First-principles data

According to DFT (r2SCAN), an In atom (bonded to 5 O at 2.06 to 2.18 Å) in low-density a-InGaZnO4 model with ρ = 5.53 g·cm⁻³ (non-defective cell, melt-quench realization 8) (remark: such values missed their lab check, which had only other elements; a learned potential made the glass) has a quadrupole coupling constant C_Q of ¹¹⁵In of -193 MHz and an EFG tensor asymmetry of 0.48.